the NbCo3Al2 (101) surface (P4/mmm, No. 123) (10.6 Å film) was studied in HSE06, where its D(E) averaged from about 0.2 eV below to about 0.2 eV above EF equals 0.315 states/eV per atom.
Within rigid-ion Morse (force field), the zinc metagermanate ilmenite (10-11) surface (4.1 Å film) is found to have a surface energy of 1.22 J/m2.
Within rSCAN, MgCd2Se3 (C2/m, No. 12) is found to have a calculated largest Eg near the Fermi energy of 0.487 eV and a calculated highest occupied to lowest unoccupied eigenvalue gap of 0.487 eV.
A neutral vacancy on the In sublattice (V_In) (6-fold site) in AuAg4In7 (Amm2, No. 38) (24-atom cell) was studied in r2SCAN, where its D(E) averaged from about 0.4 eV below to about 0.4 eV above EF equals 0.358 states/eV per atom.
Ti2Ta2Pt4Al5Cu3 (Fmm2) was studied in PET-OMat-S (machine-learned potential), where its Debye temperature derived from elastic moduli equals 293.4 K.
Within r2SCAN, the SrY4In5 (101) surface (P4/mmm, No. 123) (11.1 Å film) is found to have a work function of 3.34 eV.
Y2Fe2In (P2/m, No. 10) was studied in PBEsol, where its D(E) averaged from about 0.4 eV below to about 0.4 eV above EF equals 0.950 states/eV per atom, its modulus of rigidity (Hill average) equals 38.84 GPa, its Young's modulus (Voigt–Reuss–Hill average) equals 101.6 GPa, its Poisson's ratio (Voigt–Reuss–Hill average) equals 0.307, its aggregate compressional wave velocity VP equals 4.566 km s⁻¹ and its vt (polycrystal) equals 2.407 km s⁻¹.
Within HISS, the (100) surface of Fr2AsOF5 (I4mm) (9.5 Å film) is found to have a calculated minimum direct band gap of 5.917 eV.
Au incorporated on the Ni sublattice (Au_Ni) in Ba6NiCu (P-31c, No. 163) (1 in 4) was studied in r2SCAN, where its D(E) averaged from about 0.4 eV below to about 0.4 eV above EF equals 0.967 states/eV per atom.
Within r²SCAN-L, MnFe2Al (Fm-3m) (remark: not the ground state) is found to have a D(E) averaged from about 0.4 eV below to about 0.4 eV above EF of 1.233 states/eV per atom, a spin polarisation near the Fermi level of -19.84 % and a largest atomic spin magnetic moment of 2.279 μB.
Ru2CoNi2Al5 (P4mm, No. 99) was studied in MACE-MPA-0 (machine-learned potential), where its lowest optical-branch frequency at the BZ center (negative for an imaginary mode) equals 79.67 1/cm.
BaSrNiMoO6 (F-43m, No. 216) was studied in PBEsol, where its D_calc equals 6.408 g cm⁻³, its mean nearest-neighbour (NN) spacing equals 2.105 Å, its cell parameter a equals 7.900 Å, its average distance between Ba and its 12 nearest neighbours equals 2.793 Å and its average distance between Sr and its 12 nearest neighbours equals 2.793 Å.
Zn6S5Se (C2, No. 5) was studied in HSE06, where its E_f equals -0.95 eV per atom.
Ta4Nb2C3 (P31m) was studied in r2SCAN, where its cell parameter a equals 5.401 Å and its lattice parameter c equals 4.954 Å.
A neutral Cu antisite on the Ag site (Cu_Ag) (site 1 of 4) in Ag7Cu (P-1, No. 2) (24-atom cell) was studied in r2SCAN (remark: doubtful: the k-mesh, or the interpolation on it, may be too coarse), where its D(E) averaged from about 0.4 eV below to about 0.4 eV above EF equals 0.239 states/eV per atom.
Within TM, Pt6Ni5P (Immm, No. 71) is found to have a D(E) averaged from about 0.4 eV below to about 0.4 eV above EF of 1.113 states/eV per atom, a spin polarisation near the Fermi level of -50.20 % and a largest atomic spin magnetic moment of 0.786 μB.
the SrSiAs2 (110) surface (I-42d, No. 122) (5.0 Å film) was studied in PBEsol+D3(BJ), where its electron affinity χ equals 3.18 eV.
Within r2SCAN, La2Au4GaGe3 (P-4m2, No. 115) is found to have a cell parameter a of 4.440 Å and a lattice parameter c of 10.62 Å.
The (001) surface of Ba2VO4 (I4/mmm) (13.3 Å film) was studied in HSE06 (remark: doubtful: this k-mesh is coarse for a metal), where its VBM depth below vacuum equals 2.60 eV.
Within HSE06, the BeZnS2 (100) surface (Pna2_1, No. 33) (15.5 Å film) is found to have a calculated band gap of 4.33 eV.
Within r2SCAN, Fe incorporated on the vanadium sublattice (Fe_V) in L12 VRh3 (12.5% Fe) is found to have a D(E) averaged from about 0.4 eV below to about 0.4 eV above EF of 0.706 states/eV per atom, a spin polarisation near the Fermi level of 4.54 %, a M_tot per cell of 4.797 μB and a largest atomic spin magnetic moment of 3.509 μB.
Within PBEsol, Cu3SbSe4 (I-42m, No. 121) is found to have a D(E) averaged from about 0.4 eV below to about 0.4 eV above EF of 0.389 states/eV per atom.
A neutral vacancy on the In sublattice (V_In) in MgLaZnIn2 (I-4m2, No. 119) (25-atom cell, from the pure elements) was studied in PBEsol, where its E_f equals 0.74 eV.
Cu incorporated on the Cd sublattice (Cu_Cd) (site 4 of 4) in Cd2HgS3 (Cm, No. 8) (1 in 12) was studied in r2SCAN, where its cell parameter a equals 15.32 Å, its b-axis length equals 4.143 Å, its lattice parameter c equals 9.848 Å, its average nearest-neighbor distance at the 4-coordinate dopant site equals 2.314 Å and its relative variation of the volume per atom equals -2.069 %.
Within PBEsol, Fe7Co (Fm-3m, No. 225) (remark: doubtful) is found to have a C44 of 227.2 GPa, a largest atomic spin magnetic moment of 1.584 μB, an enthalpy of mixing ΔH_mix with respect to pure Fm-3m iron and Fm-3m cobalt of 4.218 meV/atom and a Poisson's ratio (Voigt–Reuss–Hill average) of 0.276.
Within PBEsol, Hf2InB2 (Cmmm, No. 65) is found to have a lowest optical-branch frequency at the BZ center (negative for an imaginary mode) of 105.5 1/cm.
the ordered Hf0.5Zr0.5TiAs (100) surface (I4mm, No. 107) (7.5 Å film) was studied in r²SCAN+SOC, where its D(E) averaged from about 0.2 eV below to about 0.2 eV above EF equals 0.970 states/eV per atom.
Within r²SCAN+D3(BJ), the Mg8Bi (001) surface (I4/mmm, No. 139) (8.9 Å film) (remark: doubtful) is found to have a D(E) averaged from about 0.2 eV below to about 0.2 eV above EF of 0.492 states/eV per atom.
Within PBEsol, the Ta3W4Cr (110) surface (P4/mmm, No. 123) (4.5 Å film) is found to have a surface energy of 3.18 J/m2.
Within HSEsol, the FeCo2Pt (110) surface (P4mm, No. 99) (7.4 Å film) is found to have a D(E) averaged from about 0.2 eV below to about 0.2 eV above EF of 0.246 states/eV per atom, a spin polarisation near the Fermi level of -28.13 % and a largest atomic spin magnetic moment of 3.352 μB.
A neutral N interstitial in Y8GaTe4S3 (R-3m) (32-atom cell, from the pure elements) was studied in OFR2 (remark: doubtful: it includes the strain energy of another functional's geometry), where its E_f equals -1.31 eV.
Ag substituting for In in InTe (Fm-3m) (1 in 16) was studied in PBEsol+D3(BJ), where its D(E) averaged from about 0.4 eV below to about 0.4 eV above EF equals 0.412 states/eV per atom.